DFT results

crystal & symmetry & case & theory & remark & result \\
\hline
Sc-Zr-Ru compound ScZr$_4$Ru$_5$ & P4/mmm & (110) face, t$_{film}$ = 4.6 Å & DFT (r2SCAN) & doubtful & electronic DOS in a window of about ±0.2 eV centered on the Fermi energy 0.750 states/eV per atom \\
AgGaHg$_2$S$_3$Se & Cm & - & DFT (LDA) & doubtful: it includes the strain energy of another functional's geometry & ΔH$_{mix}$ relative to AgHg$_2$GaSe$_4$ (I$\bar{4}$2m) and AgHg$_2$GaS$_4$ (I$\bar{4}$2m) 2.537 meV/atom \\
MgSc2Pt2 & P4/mbm & - & DFT (PBEsol) & - & average volume per atom 19 A^3/atom \\
U$_2$O$_2$Te & I4/mmm, #139 & - & HISS & - & net spin moment 1.2 μB/atom \\
HfZrVS6 & R3 & neutral Hf interstitial, 36-atom cell & HSE06+D3(BJ) & - & M$_{tot}$ per cell 8 μ_B; maximum site-projected spin moment 1.852 μ_B \\
As$_4$La$_5$S (110) surface & I4/mmm & t$_{film}$ = 12.1 Å & vdW-DF-cx & doubtful: it includes the strain energy of another functional's geometry & surface energy σ 0.8 J/m2 \\
chalcopyrite AgInS$_2$ & - & - & DFT (PBEsol) & doubtful: the gap is so narrow that the bands may be inverted & electron effective mass 0.06 m_0 \\
TiNiSi-type AlPdY (001) surface & - & t$_{film}$ = 7.7 Å & MS1 & - & E$_{vac}$ − E$_F$ 3.2 eV \\
Nb-W compound Nb$_2$W & I4/mmm & (001) face, t$_{film}$ = 14.6 Å & HSE03 & - & E$_{vac}$ − E$_F$ 3.9 eV \\
calcium palladium silicide (Ca$_2$Pd$_6$Si) & R$\bar{3}$m & (0001) face, t$_{film}$ = 15.1 Å & mBEEF & doubtful: it includes the strain energy of another functional's geometry & surface energy σ 1.1 J/m2 \\
Ca-Zn-Ga-Al compound CaZn$_2$GaAl & Imm2 & (100) face, t$_{film}$ = 10.2 Å & vdW-DF-cx & doubtful & electronic DOS in a window of about ±0.2 eV centered on the Fermi energy 0.390 states/eV per atom \\
ordered Pt$_2$Ge$_{0.2}$Si$_{0.8}$ & C2/m & - & r2SCAN+SOC & - & electronic DOS in a window of about ±0.4 eV centered on the Fermi energy 0.261 states/eV per atom \\